Calculations on calcite-type nitrate of soda with r2SCAN meta-GGA yield an electron band mass of 2.60 mₑ. Calculations on BiCa2NbO6 (Pmm2, no. 25) with r2SCAN+rVV10 (remark: doubtful) yield an electron band mass of 2.35 mₑ. With r2SCAN meta-GGA, we obtain for cadmium aluminum oxide (I-4, no. 82) (under an applied pressure of 4 GPa) an electron band mass of 0.38 mₑ. With DFT-LDA, we obtain for O6PbSr2Zr (P4/mmm, no. 123) an electron band mass of 0.23 mₑ. Calculations on BaO6SnZr2 (Amm2, no. 38) with DFT (PBEsol) yield an electron band mass of 0.66 mₑ. With PBE+D3(BJ), we obtain for Sb2Se2Te (R3m, no. 160) ((0001) plane strained biaxially by +2%, remaining dimensions unchanged) (remark: doubtful: the gap is so narrow that the bands may be inverted) an electron band mass of 0.12 mₑ. With DFT-LDA, we obtain for Li6O2ClBr (P4/mmm) (-1% biaxial strain in the (001) plane) an electron band mass of 0.41 mₑ. Calculations on rubidium cadmium trifluoride (Pm-3m, no. 221) ((110)-plane biaxial strain: -0.75%) with RPBE yield an electron band mass of 0.45 mₑ. Calculations on a nanosheet of MoS4W (in-plane strain: +1%, biaxial) with DFT (PBE) yield an electron band mass of 0.37 mₑ. Calculations on TaVO5 (P21/m) with r2SCAN meta-GGA yield an electron band mass of 2.82 mₑ. With DFT (PBE), we obtain for CaO6PbSn2 (P4/mmm, no. 123) an electron band mass of 0.22 mₑ. With DFT (PBEsol), we obtain for tetragonal lead titanium oxide ((001)-plane biaxial strain: -1%) (remark: doubtful) an electron band mass of 0.84 mₑ. With RPBE, we obtain for 6H-zinc(II) selenide (P6_3mc, no. 186) (ε = +3% along [1-100], all other strain components zero) an electron band mass of 0.11 mₑ. As measured, unstrained ZnSe (phase not stated) has an electron mass of 0.16 m_e (4.2 K, photoluminescence). Calculations on GeLi2O6W (P4/m, no. 83) with WC yield an electron band mass of 0.38 mₑ. Calculations on O8Ti3Zr (P-4m2, no. 115) ((110)-plane biaxial strain: -3.6%) with rev-vdW-DF2 yield an electron band mass of 0.62 mₑ. Calculations on AlIn3P4 (Cm, no. 8) with DFT-LDA yield an electron band mass of 0.11 mₑ.